Compound, Symmetry, Case, Theory, Remark, Ionisation energy [eV]
GeSi8As7, P-3m1, (0001)-oriented surface, r2SCAN, -, 4.96
ZnSi2O5, Cccm, (010)-oriented surface, r2SCAN, -, 7.42
Au2SbAsTe2, P2_1/c, (110)-oriented surface, r2SCAN+rVV10, -, 4.92
Al4SnTe4, Pa-3, (100)-oriented surface, r2SCAN, -, 5.16
SrW6Br6Cl8, R-3, (01-12)-oriented surface, r2SCAN, -, 6.60
Be2TeSe, P-4m2, (112)-oriented surface, r2SCAN+rVV10, -, 5.75
CaWO4, I41/amd, (100) surface, r2SCAN, -, 7.88
CsDySiS4, P2_12_12_1, (100)-oriented surface, r2SCAN+rVV10, 4f levels left out, 3.96